First-principles data

- amorphous In-Ga-Zn oxide (In:Ga:Zn = 1:1:2), O atom (bonded to 1 In and 3 Zn; 3.71 Å from the defect) at an O vacancy holding one H (charge -1; as H on metal; the missing O was bonded to 1 In, 1 Ga and 2 Zn; nearest metals Zn at 2.0 Å, Ga at 2.0 Å, In at 2.1 Å, Zn at 2.3 Å and Zn at 3.4 Å): r²SCAN (remark: not checked against measurements; a learned potential made the glass; it may ionize in a larger cell; metals trap two of the electrons, and in HSE06 such forms are almost never as stable as charge +1; without the cell's charged background, about 0.2 eV higher per unit of positive charge; with the core hole its sign may differ) initial-state O 1s binding energy relative to the average for oxygen in the defect-free film -0.65 eV, initial-state O 1s core-level binding energy shift relative to the same atom in the defect-free structure -0.36 eV
- beta-Si3N4, aluminum incorporated on the silicon sublattice adjacent to an oxygen interstitial defect (Al(Si)–O(i)), charge +1, spin 1, about C1 symmetry, nucleus: N with 2 Si at 1.73 to 1.75 Å and 1 Al at 1.83 Å, 3.0 Å from the atom with the most spin: HSE (remark: the sign means little, as η is near 1) quadrupolar coupling constant CQ for nitrogen-14 1.87 MHz, EFG asymmetry parameter η 0.90
- Ge-doped polar orthorhombic (Pca2_1) ZrO2 with Ge on 3.12% of the cation sites and uncompensated vacancies on 3.12% of the O sites, stress-free, one quasi-random Zr31GeO62 cell, uniform polarization reversal with oxygen crossing the cation planes, through Pbcm: r2SCAN+rVV10 (remark: this method missed its lab check; real films switch at far lower fields) forward intrinsic coercive field (maximum-slope estimate from the switching path) 11.5 MV/cm, intrinsic coercive field for backward switching, from the steepest slope of the energy path 11.3 MV/cm
- adatom of molybdenum on (321)-oriented b.c.c. molybdenum, in a larger cell of 144 sites, ideal cut: RPBE (remark: not checked against measurements) formation energy relative to the bulk 0.45 eV